Computed values

Q: What does HSE06 on r²SCAN geometries give for an O atom (bonded to 3 Ga; 3.26 Å from the defect) at interstitial H (charge +1; as a hydroxyl; nearest metals Ga at 2.4 Å, Ga at 2.5 Å, Ga at 3.0 Å, Ga at 3.1 Å and Ga at 3.2 Å) in Ga2O3 in the amorphous phase (remark: such values missed their lab check; a learned potential made the glass)?
A: The oxygen-17 quadrupolar coupling C_Q is 5.36 MHz.

Q: What does r2SCAN meta-GGA give for an O atom (bonded to 3 In; 3.62 Å from the defect) at an O vacancy (charge +2; the missing O was bonded to 2 In and 1 Ga; nearest metals Ga at 2.1 Å, In at 2.3 Å, In at 2.4 Å, In at 3.4 Å and In at 3.6 Å) in a-InGaO (In:Ga = 2:1) (remark: such values missed their lab check; a learned potential made the glass)?
A: The oxygen-17 quadrupolar coupling C_Q is 5.65 MHz and the EFG asymmetry parameter η is 0.59.

Q: What does LAK on r²SCAN geometries give for an O atom (bonded to 4 Zn; 4.00 Å from the defect) at interstitial H (charge -1; as a hydroxyl; nearest metals In at 2.4 Å, Zn at 2.5 Å, Zn at 2.5 Å, In at 2.6 Å and Zn at 3.4 Å) in a-InZnO (In:Zn = 1:2) (remark: such values missed their lab check; a learned potential made the glass; it may ionize in a larger cell; metals trap two of the electrons, and in HSE06 such forms are almost never as stable as charge +1)?
A: The oxygen-17 quadrupolar coupling C_Q is 2.52 MHz.

Task: estimate the LAK on r²SCAN geometries result for an O atom (bonded to 4 In; 3.92 Å from the defect) at an O vacancy holding one H (charge -1; as H on metal; the missing O was bonded to 2 In and 1 Zn; nearest metals In at 1.4 Å, In at 2.0 Å, Zn at 3.1 Å, Zn at 3.2 Å and In at 3.7 Å) in amorphous In-Zn oxide (In:Zn = 2:1) (remark: such values missed their lab check; a learned potential made the glass; metals trap two of the electrons, and in HSE06 such forms are almost never as stable as charge +1; includes a lasting rearrangement of the glass).
Answer: oxygen-17 quadrupolar coupling C_Q 1.38 MHz

Task: estimate the r2SCAN meta-GGA result for an O atom (bonded to 2 In and 2 Ga; 3.02 Å from the defect) at an O vacancy holding one H (charge -1; as H on metal; the missing O was bonded to 2 In and 1 Ga; nearest metals In at 2.0 Å, Ga at 2.2 Å, In at 2.3 Å, In at 3.4 Å and Ga at 3.6 Å) in amorphous In-Ga-Zn-O (In:Ga:Zn = 3:1:1) (remark: such values missed their lab check; a learned potential made the glass; metals trap two of the electrons, and in HSE06 such forms are almost never as stable as charge +1).
Answer: oxygen-17 quadrupolar coupling C_Q 4.41 MHz and EFG asymmetry parameter η 0.53

Task: estimate the r²SCAN with semicore states result for an O atom (bonded to 2 In and 1 Zn at 1.97 to 2.08 Å) in a-InZnO (In:Zn = 1:1) (quenched structure 5, no defects) (remark: such values missed their lab check; a learned potential made the glass).
Answer: oxygen-17 quadrupolar coupling C_Q 2.66 MHz

Q: What does LAK on r²SCAN geometries give for an O atom (bonded to 2 In, 1 Ga and 1 Zn; 2.99 Å from the defect) at an O vacancy holding one H (charge -1; as H on metal; the missing O was bonded to 1 In and 2 Ga; nearest metals Ga at 1.6 Å, In at 1.7 Å, Ga at 2.1 Å, In at 3.5 Å and In at 3.6 Å) in amorphous In-Ga-Zn-O (In:Ga:Zn = 4:1:1) (remark: such values missed their lab check; a learned potential made the glass; it may ionize in a larger cell; metals trap two of the electrons, and in HSE06 such forms are almost never as stable as charge +1)?
A: The oxygen-17 quadrupolar coupling C_Q is 2.48 MHz.

Q: What does r²SCAN with semicore states give for an O atom (bonded to 1 In and 2 Ga at 1.87 to 2.08 Å) in amorphous In-Ga oxide (In:Ga = 1:5) (defect-free, quenched sample 3) (remark: such values missed their lab check; a learned potential made the glass)?
A: The oxygen-17 quadrupolar coupling C_Q is 6.32 MHz.

Q: What does r²SCAN with semicore states give for an O atom (bonded to 1 In, 1 Ga and 1 Zn at 1.88 to 2.12 Å) in amorphous In-Ga-Zn oxide (In:Ga:Zn = 2:3:1) (defect-free, quenched sample 3) (remark: such values missed their lab check; a learned potential made the glass)?
A: The oxygen-17 quadrupolar coupling C_Q is -3.59 MHz.

Q: What does r2SCAN meta-GGA give for an O atom (bonded to 4 Zn; 2.96 Å from the defect) at interstitial H (charge -1; as H on metal; nearest metals Zn at 1.7 Å, Zn at 1.8 Å, Zn at 1.9 Å, Ga at 3.5 Å and In at 3.5 Å) in amorphous In-Ga-Zn-O (In:Ga:Zn = 2:1:3) (remark: such values missed their lab check; a learned potential made the glass; usually not the lowest form at this charge; includes a lasting rearrangement of the glass; the sign means little, as η is near 1)?
A: The oxygen-17 quadrupolar coupling C_Q is 1.92 MHz and the EFG asymmetry parameter η is 0.91.

Q: What does LAK on r²SCAN geometries give for an O atom (bonded to 2 Ga and 1 Zn at 1.82 to 2.00 Å) in amorphous In-Ga-Zn-O (In:Ga:Zn = 1:4:1) (quenched structure 3, no defects) (remark: such values missed their lab check; a learned potential made the glass)?
A: The oxygen-17 quadrupolar coupling C_Q is 5.51 MHz.

Task: estimate the LAK on r²SCAN geometries result for an O atom (bonded to 3 Ga; 3.72 Å from the defect) at interstitial H (charge +1; as a hydroxyl; nearest metals Ga at 2.4 Å, Zn at 2.5 Å, Ga at 2.6 Å, Ga at 3.0 Å and Ga at 3.1 Å) in amorphous Ga-Zn oxide (Ga:Zn = 2:1) (remark: such values missed their lab check; a learned potential made the glass).
Answer: oxygen-17 quadrupolar coupling C_Q 5.77 MHz

Q: What does LAK on r²SCAN geometries give for an O atom (bonded to 3 Zn; 3.63 Å from the defect) at interstitial H (charge -1; as a hydroxyl; nearest metals Zn at 2.4 Å, Zn at 2.5 Å, Zn at 2.6 Å, Zn at 2.6 Å and Zn at 2.8 Å) in a-GaZnO (Ga:Zn = 1:5) (remark: such values missed their lab check; a learned potential made the glass; it may ionize in a larger cell; metals trap two of the electrons, and in HSE06 such forms are almost never as stable as charge +1; includes a lasting rearrangement of the glass)?
A: The oxygen-17 quadrupolar coupling C_Q is 3.21 MHz.

Q: What does HSE06 on r²SCAN geometries give for an O atom (bonded to 2 In and 2 Zn; 2.83 Å from the defect) at interstitial H (charge -1; as H on metal; nearest metals Zn at 1.6 Å, Zn at 1.7 Å, Zn at 2.4 Å, Zn at 2.5 Å and In at 3.1 Å) in a-InZnO (In:Zn = 1:5) (remark: such values missed their lab check; a learned potential made the glass; usually not the lowest form at this charge)?
A: The oxygen-17 quadrupolar coupling C_Q is 3.20 MHz.

Task: estimate the HSE06 on r²SCAN geometries result for an O atom (bonded to 3 Ga; 2.51 Å from the defect) at interstitial H (charge -1; as a hydroxyl; nearest metals Ga at 2.5 Å, Zn at 2.6 Å, Ga at 2.7 Å, Zn at 2.8 Å and Ga at 3.0 Å) in a-GaZnO (Ga:Zn = 5:1) (remark: such values missed their lab check; a learned potential made the glass; metals trap two of the electrons).
Answer: oxygen-17 quadrupolar coupling C_Q 6.46 MHz

Task: estimate the r2SCAN meta-GGA result for an O atom (bonded to 1 Ga and 3 Zn; 3.41 Å from the defect) at an O vacancy (charge +2; the missing O was bonded to 1 Ga and 2 Zn; nearest metals Zn at 1.8 Å, Ga at 1.9 Å, Zn at 2.2 Å, Ga at 3.1 Å and Zn at 3.4 Å) in a-GaZnO (Ga:Zn = 1:2) (remark: such values missed their lab check; a learned potential made the glass; includes a lasting rearrangement of the glass).
Answer: oxygen-17 quadrupolar coupling C_Q 3.19 MHz and EFG asymmetry parameter η 0.61

Q: What does LAK on r²SCAN geometries give for an O atom (bonded to 1 In and 2 Ga; 3.61 Å from the defect) at an O vacancy holding two H (charge +2; as one H on metal and a hydroxyl; the missing O was bonded to 1 In, 1 Ga and 1 Zn; nearest metals Zn at 1.9 Å, Ga at 2.1 Å, In at 2.9 Å, Ga at 3.3 Å and Ga at 3.3 Å) in amorphous In-Ga-Zn-O (In:Ga:Zn = 1:2:1) (remark: such values missed their lab check; a learned potential made the glass)?
A: The oxygen-17 quadrupolar coupling C_Q is -3.45 MHz.

Task: estimate the LAK on r²SCAN geometries result for an O atom (bonded to 1 In, 1 Ga and 2 Zn; 3.62 Å from the defect) at interstitial H (charge +1; as a hydroxyl; nearest metals Zn at 2.3 Å, Zn at 2.4 Å, Zn at 2.6 Å, In at 2.8 Å and Zn at 3.0 Å) in amorphous In-Ga-Zn-O (In:Ga:Zn = 5:1:3) (remark: such values missed their lab check; a learned potential made the glass).
Answer: oxygen-17 quadrupolar coupling C_Q -3.83 MHz

Q: What does HSE06 on r²SCAN geometries give for an O atom (bonded to 1 In and 3 Zn; 3.03 Å from the defect) at an O vacancy holding two H (charge 0; as two H on metals; the missing O was bonded to 1 In, 1 Ga and 2 Zn; nearest metals In at 2.1 Å, Zn at 2.1 Å, Zn at 2.1 Å, Ga at 2.5 Å and Zn at 3.4 Å) in amorphous In-Ga-Zn-O (In:Ga:Zn = 1:1:2) (remark: such values missed their lab check; a learned potential made the glass)?
A: The oxygen-17 quadrupolar coupling C_Q is 4.32 MHz.

Q: What does r²SCAN with semicore states give for an O atom (bonded to 2 In and 2 Zn at 1.98 to 2.33 Å) in amorphous In-Ga-Zn-O (In:Ga:Zn = 1:3:6) (quenched structure 5, no defects) (remark: such values missed their lab check; a learned potential made the glass)?
A: The oxygen-17 quadrupolar coupling C_Q is 3.92 MHz.

Task: estimate the LAK on r²SCAN geometries result for an O atom (neighbours Ga at 1.80 Å (which has 4 O), Ga at 1.92 Å (4 O), In at 2.22 Å (6 O); 3.12 Å from the defect) at an O vacancy (charge 0; the missing O was bonded to 3 Ga; nearest metals Ga at 1.5 Å, Ga at 1.6 Å, Ga at 2.6 Å, In at 3.1 Å and Ga at 3.4 Å) in amorphous In-Ga oxide (In:Ga = 1:2) (remark: such values missed their lab check; a learned potential made the glass).
Answer: oxygen-17 quadrupolar coupling C_Q -4.19 MHz and EFG asymmetry parameter η 0.71

Q: What does HSE06 on r²SCAN geometries give for an O atom (bonded to 1 Ga and 2 Zn; to 2 Ga and 2 Zn without the defect; 3.71 Å from the defect) at an O vacancy holding two H (charge +2; as one H on metal and a hydroxyl; the missing O was bonded to 2 In and 2 Zn; nearest metals In at 2.1 Å, In at 2.1 Å, Zn at 2.2 Å, Zn at 2.5 Å and Ga at 3.4 Å) in InGaZnO4 quenched into the amorphous state at 3 K ps⁻¹ (remark: such values missed their lab check; a learned potential made the glass)?
A: The oxygen-17 quadrupolar coupling C_Q is 4.81 MHz.

Q: What does r2SCAN meta-GGA give for an O atom (bonded to 3 In and 1 Zn; 3.00 Å from the defect) at an O vacancy (charge +2; the missing O was bonded to 1 In and 2 Zn; nearest metals Zn at 2.0 Å, Zn at 2.1 Å, In at 2.3 Å, Zn at 3.2 Å and In at 3.6 Å) in amorphous In-Zn oxide (In:Zn = 5:1) (remark: such values missed their lab check; a learned potential made the glass)?
A: The oxygen-17 quadrupolar coupling C_Q is 2.32 MHz and the EFG asymmetry parameter η is 0.76.

Q: What does HSE06 on r²SCAN geometries give for an O atom (bonded to 2 In and 2 Zn; 3.45 Å from the defect) at an O vacancy (charge +2; the missing O was bonded to 2 In, 1 Ga and 1 Zn; nearest metals In at 1.9 Å, Ga at 2.0 Å, In at 2.6 Å, In at 2.9 Å and Zn at 3.2 Å) in amorphous In-Ga-Zn-O (In:Ga:Zn = 3:1:2) (remark: such values missed their lab check; a learned potential made the glass; includes a lasting rearrangement of the glass)?
A: The oxygen-17 quadrupolar coupling C_Q is 2.57 MHz.